Hf4Co2NiPt in P-1 (2 + 2 superlattice) was studied in PBEsol, where its volume per atom equals 16.1 Å³ per atom.
Within PET-MAD-S 1.6 (machine-learned potential), InCu6Ag in P-6m2, #187 is found to have a volume per atom of 13.4 Å³ per atom.